Calculated properties

We ran HISS on AgGa<sub>2</sub>LiSe<sub>4</sub> (space group I-4) and found that its wavenumber of the lowest-lying optical phonon at the Brillouin zone centre (negative if imaginary) is 51.49 1/cm. When Mg<sub>5</sub>Zr<sub>3</sub> (space group I4/mmm) is calculated with DFT (LDA), the density of electronic states g(E) within roughly 0.2 eV on either side of the Fermi level is 1.046 states/eV per atom. We ran DFT-PBEsol on ordered In<sub>0.875</sub>Ga<sub>0.125</sub>Sb (space group P-4m2) (+1.6% [110] uniaxial strain) and found that its energy relative to the unstrained structure is 0.926 meV atom⁻¹ and its σ<sub>uniaxial</sub> (tensile > 0) is 0.604 GPa. When PSc<sub>2</sub>Se (space group Pmmn) is calculated with PET-MAD-S 1.6 (machine-learned potential) (remark: without LO-TO splitting), the ω<sub>max</sub>(Γ) is 337 1/cm.